Within MS-PBEl, Lu2AsBi (R-3m) (on the lattice of La2AsBi) is found to have a N(E) within ~0.2 eV of E$_F$ of 0.139 states/eV per atom.

HfMoNiSi$_2$ (#119) was studied in rVV10, where its N(E) within ~0.2 eV of E$_F$ equals 0.741 states/eV per atom.

Nb2WSi6 (C222) (on the lattice of V2WSi6) was studied in r²SCAN+SOC, where its N(E) within ~0.2 eV of E$_F$ equals 0.291 states/eV per atom.

V$_2$Ni (#69) (+2% biaxial strain parallel to (010)) was studied in r²SCAN-L, where its N(E) within ~0.2 eV of E$_F$ equals 1.069 states/eV per atom, its ⟨v$_F$⟩ equals 3.159 10⁵ m/s, its total energy per atom referenced to zero strain equals 7.505 meV/atom and its mean in-plane normal stress in the tension-positive convention equals 4.646 GPa.